Calculated properties

Task: estimate the r²SCAN+U result for Li2MnO2 (P-3m1).
Answer: valence-band separation Ev1 − Ev2 within the VBM spin channel 0.00 eV

Task: estimate the r²SCAN+rVV10 result for monoclinic Sn3Se2I2 (No. 12).
Answer: CBM effective mass 0.34 m0

Q: What does r²SCAN give for rhombohedral ZnCu2La (No. 166)?
A: The rigidity modulus is 29.6 GPa, the Young's modulus is 78.6 GPa, the Poisson's ratio σ is 0.33, the ρ is 7.13 g/cc, the bulk modulus −V(∂P/∂V) is 74.8 GPa and the universal elastic anisotropy (AU) is 0.40.

Task: estimate the r²SCAN result for monoclinic CuNi2B (No. 12).
Answer: Ni 3d PDOS at EF (states/eV/Ni atom) 0.47, Cu 3d PDOS at EF (states/eV/Cu atom) 0.15 and B 2p PDOS at EF (states/eV/B atom) 0.22

Q: What does r²SCAN+U give for KCeF4 (Pnma)?
A: The depth of the other spin channel's band edge below the valence band maximum is 4.23 eV and the opposite-spin CBM relative to the overall CBM is 0.87 eV.

Q: What does r²SCAN give for tetragonal NiMoSrP2 (No. 119)?
A: The Sr 4d PDOS at EF (states/eV/Sr atom) is 0.22, the Mo 4d PDOS at EF (states/eV/Mo atom) is 0.92, the Ni 3d PDOS at EF (states/eV/Ni atom) is 0.28 and the P 3p PDOS at EF (states/eV/P atom) is 0.15.

Q: What does r²SCAN give for triclinic ZnPbBP2O9 (No. 2)?
A: The number of 2p electrons per boron atom in filled states is 1.0, the normalized first moment of the occupied B 2p projected density of states about the VBM is -6.52 eV, the number of 3p electrons per phosphorus atom in filled states is 1.1, the normalized first moment of the occupied P 3p projected density of states about the VBM is -5.42 eV, the number of 2p electrons per oxygen atom in filled states is 5.0 and the normalized first moment of the occupied O 2p projected density of states about the VBM is -3.06 eV.

Q: What does HSE06 give for trigonal CaBa3Ge2O6 (No. 164)?
A: The computed band gap is 3.00 eV.

Q: What does r²SCAN+rVV10 give for hexagonal V3TaTe8 (No. 187)?
A: The mean Ta Bader volume is 16.0 Å³, the mean V Bader volume is 11.7 Å³ and the mean Te Bader volume is 33.1 Å³.

Q: What does r²SCAN+U give for AgMn7O12 (Im-3)?
A: The reflectivity (450 nm) is 22 %, the reflectivity (550 nm) is 19 %, the reflectivity (633 nm) is 22 % and the reflectivity (650 nm) is 22 %.

Task: estimate the r²SCAN+rVV10 result for VSe2 (C2/m).
Answer: atomic volume 20.6 Å^3/atom

Q: What does r²SCAN give for monoclinic Au8Ag2Cu (No. 12)?
A: The minimum copper–gold bond distance d_min is 2.81 Å, the dNN(Au–Au) is 2.82 Å and the dNN(Ag–Ag) is 2.89 Å.